Computed values

We ran HSE06 on a Fe interstitial in rhombohedral molybdenum disulphide (remark: a lower state may be missing; this method missed its lab check on levels) and found that its zero phonon line (electron capture at charge +2) is 0.94 eV, its relaxation energy (electron capture at charge +2) is 0.02 eV, its emission peak if radiative (electron capture at charge +2) is 0.92 eV and its emission width at 300 K (electron capture at charge +2) is 0.08 eV.

We ran PBEsol on rescaled r²SCAN geometries on a free-standing 0.67 nm thick (110) film of W (Im-3m) (3 atomic layers, with 7 H atoms/nm² adsorbed in an ordered layer on the top face) and found that its density of states at the Fermi level (per atom of the conductor) is 0.777 states/(eV atom).

When an Ir monovacancy in Ir-Al compound IrAl (Pm3̄m) is calculated with RPBE + transition-state theory with r²SCAN vibrations (remark: the same calculation in r2SCAN missed its lab check on diffusion in compounds), the log10 of the defect's own diffusion coefficient in cm²/s at 300 °C is -37.4.

We ran optB88-vdW//rev-vdW-DF2 on CH3CH2OH adsorbed on Mo(110) precovered with 5.3 Br per nm² (1.12 nm² cell) (remark: the same calculation in rev-vdW-DF2 missed its lab check on clean surfaces; the layer rearranges into a higher form than its reference, and a lower one may exist) and found that its adsorption energy (negative if bound) is -0.83 eV and its change in adsorption energy from the clean surface (positive if weaker) is 0.13 eV.

When a pair made of O-site N and a H interstitial in hafnon (hafnium silicate) (charge +1, spin 1/2, about C1 symmetry, nucleus: O with 1 Si at 1.64 Å and 2 Hf at 2.14 to 2.29 Å, 2.64 Å from the atom with the most spin) is calculated with HSE06 (remark: this charge is never the stable one), the net p spin on the atom (in its PAW sphere) is 0.021 electrons.

When B-site Y in cubic boron arsenide (F4̄3m) (neutral, off-site Y, vacancy–interstitial-like, defect concentration 1×10²⁰ cm⁻³, 300 K, RTA) is calculated with PBEsol (partly with r²SCAN force constants) + T-matrix and Boltzmann transport (remark: the same calculation in r2SCAN missed its lab check; from a small supercell, whose images affect the defect strongly), the phonon frequency (below which 50% of the heat is carried) is 1.5 THz and the phonon mean free path (below which 50% of the heat is carried) is 1100 nm.

When Ta adatom on suspended single-layer 1H-MoS₂ with a single Nb_Mo substitution is calculated with r²SCAN+rVV10 (remark: not checked against measurements; a trap on the path costs more to leave; assumes that the spin changes freely), the barrier to pass through the sheet from where it lands is 1.67 eV.

When intact adsorbed Sn(NMe2)4 on amorphous Si3N4 with 4.3 NH2 and 4.3 NH per nm² (coverage 0.86 per nm²) is calculated with r²SCAN on r²SCAN+rVV10 geometries (remark: one small patch, and a learned potential made the glass; the surface is metastable, as it has a lower form; partly dissociated, with a bond stretched by over 18%; a bond of the surface opens), the shift of the vacuum level by the adsorbate (relative to the adsorbate-free surface) is -0.10 eV.

We ran CCSD(T)//ωB97X-D3(BJ) on gaseous Ga(Me-amd) (name: (N,N'-dimethylacetamidinato)gallium) (remark: not checked against measurements; the ion is at best metastable) and found that its anion vertical detachment energy (the anion is rearranged) is 0.25 eV.

We ran r2SCAN on a Zn atom (bonded to 4 O; 3.84 Å from the defect) at an O vacancy (charge +2; the missing O was bonded to 2 In and 1 Ga; nearest metals In at 2.1 Å, In at 2.5 Å, Ga at 2.6 Å, Ga at 3.2 Å and Zn at 3.6 Å) in InGaZnO₄ in a low-density amorphous state at 5.53 g/cm³ (remark: not checked against measurements; a learned potential made the glass; includes a lasting rearrangement of the glass; without the cell's charged background, about 0.2 eV higher per unit of positive charge; with the core hole its sign may differ) and found that its initial-state Zn 1s binding-energy shift (relative to its element's mean in the defect-free film) is -0.24 eV and its initial-state Zn 1s binding-energy shift (relative to the same atom without the defect) is 0.02 eV.

We ran ωB97M-V//ωB97X-D3(BJ) on the gas-phase dissociation GaHEt2⁻ → GaHEt⁻ + C2H5 (remark: not checked against measurements; the ion is at best metastable) and found that its dissociation energy at 0 K is 1.89 eV.

We ran r²SCAN+rVV10 on Co-doped polar orthorhombic Hf₀.₅Zr₀.₅O₂ (Pca2₁) with Co on 6.25% of cation sites and charge-compensating vacancies on 3.12% of O sites (unstressed, one Hf₁₅Zr₁₅Co₂O₆₂ special quasi-random structure, single-domain, long axis labelled 1, positive 3 along the polarization relative to the fluorite parent phase) (remark: not checked against measurements) and found that its piezoelectric constant d33 is -1.3 pm/V, its piezoelectric constant d31 is -0.5 pm/V, its piezoelectric constant d32 is -2.5 pm/V, its piezoelectric constant d15 is 0.8 pm/V, its piezoelectric constant d24 is 8.1 pm/V and its piezoelectric constant d33,f of a clamped film (along c) is -2.30 pm/V.

We ran HSE06 on r²SCAN+rVV10 geometries on the ilmenite phase of CdTiO₃ (fully optimized at 0 GPa, R3̄ space group) (remark: not checked against measurements; the ilmenite-type cell's phonons weren't tested) and found that its calculated band gap is 4.79 eV.

When the electron-induced ion-pair dissociation of gaseous BCl₃(PH₃) into PH₃⁺ and BCl₃⁻ is calculated with ωB97M-V//ωB97X-D3(BJ) (remark: not checked against measurements), the thermochemical threshold energy at 0 K is 9.60 eV.

We ran LAK on r²SCAN geometries on a Zn atom (bonded to 4 O; 2.79 Å from the defect) at an O vacancy holding one H (charge -1; as H on metal; the missing O was bonded to 1 In and 3 Zn; nearest metals Zn at 1.5 Å, Zn at 2.0 Å, Zn at 2.1 Å, In at 2.1 Å and In at 3.5 Å) in a-InZnO (In:Zn = 1:3) (remark: such values missed their lab check; a learned potential made the glass; it may ionize in a larger cell; metals trap two of the electrons, and in HSE06 such forms are almost never as stable as charge +1) and found that its quadrupole coupling C_Q of ⁶⁷Zn is 31.1 MHz.

When L12 Ag₃In is calculated with LAK (remark: not checked against measurements), the product ρλ of resistivity and mean free path (constant mean free path) is 9.13 ×10⁻¹⁶ Ω m².

We ran HSE06 on r²SCAN geometries on an O atom (bonded to 2 Ga and 2 Zn at 1.85 to 2.46 Å) in amorphous Ga-Zn oxide (Ga:Zn = 1:1) (defect-free, quenched sample 1) (remark: such values missed their lab check; a learned potential made the glass) and found that its quadrupole coupling C_Q of ¹⁷O is -3.11 MHz.

When the gas-phase dissociation SiH3(OiPr) → SiH3 + OiPr is calculated with CCSD(T)//ωB97X-D3(BJ) (remark: not checked against measurements), the bond dissociation energy at 0 K is 4.80 eV.

We ran HSE06 on r²SCAN geometries on an O atom (bonded to 2 Ga and 1 Zn at 1.82 to 1.90 Å) in a-GaZnO (Ga:Zn = 5:1) (non-defective cell, melt-quench realization 1) (remark: such values missed their lab check; a learned potential made the glass) and found that its quadrupole coupling C_Q of ¹⁷O is 6.20 MHz.

When gaseous BF2(OH2) (name: aquadifluoroboron) is calculated with ωB97X-D3(BJ), the zero-point energy is 0.890 eV, the lowest harmonic wavenumber is 28 cm-1 and the highest harmonic wavenumber is 3881 cm-1.

We ran r²SCAN+rVV10 with PBEsol's Born charges and ε∞ on (Na, F) co-substituted perovskite SrTiO₃ (1 Na on Sr sites and 1 F on O sites per 4 formula units) (T = 0 K, single domain, strain fixed at the zero-stress geometry, most favorable configuration found, SG Cm, pseudocubic a ≤ b ≤ c) (remark: this method missed its lab check; the cell is polar, so this may be a frozen ferroelectric's response; omits the quantum motion that keeps real SrTiO3 non-polar) and found that its permittivity between fields of ±1 MV/cm (along b) is 112, its polarization induced by 1 MV/cm (along b) is 9.80 μC/cm² and its energy density stored at 1 MV/cm (along b) is 4.00 J/cm³.

We ran CCSD(T)//ωB97X-D3(BJ) on the gas-phase dissociative electron attachment e⁻ + GeH2Et2 → GeHEt2 + H⁻ (remark: not checked against measurements) and found that its thermochemical threshold energy at 0 K is 2.92 eV.

When SiFN(CH₃)₂* dissociation to SiN(CH₃)₂* + F* over the hexagonal MoSi₂(101̄1) surface with Si termination is calculated with rev-vdW-DF2 (remark: this method missed its lab check), the activation barrier from the adsorbed reactant is 0.84 eV.

We ran HSE06 (relaxed in HSE06) on interstitial F in amorphous In-Ga-Zn oxide (In:Ga:Zn = 1:4:1) (at a site where it rests at charge -1 as a fluoride ion, with F bonded to Ga at 2.02 Å, In at 2.11 Å, Fermi level at the conduction band minimum, against ½F2) (remark: a learned potential made the glass; not checked against measurements; one site in one model) and found that its formation energy (charge -1) is -3.51 eV.